Computed values

| Formula | Symmetry | Case | Theory | Remark | Photon energy at α = 1 × 10⁴ cm⁻¹ [eV] |
|---|---|---|---|---|---|
| ordered RbAcSe0.5S1.5 | Pm, no. 6 | gap: G0W0, wavelength: 589, thickness: 500 | r²SCAN+rVV10 with independent particles and G0W0's gap, where absorption reaches 1 per μm | - | 4.45 |
| FeLuO3 orthoferrite | - | gap: HSE06, wavelength: 589, thickness: 500 | r²SCAN+U with independent particles and HSE06's gap, where absorption reaches 1 per μm | - | 3.72 |
| GeMo2Si3N8 | P3m1 | gap: HSE06, wavelength: 589, thickness: 500 | r²SCAN with independent particles and HSE06's gap, where absorption reaches 1 per μm | by direct transitions alone, 0.67 eV above the indirect gap | 2.41 |
| TiP2O6 | R-3 | gap: G0W0, wavelength: 589, thickness: 500 | r²SCAN+rVV10 with independent particles and G0W0's gap, where absorption reaches 1 per μm | by direct transitions alone, 0.08 eV above the indirect gap | 4.78 |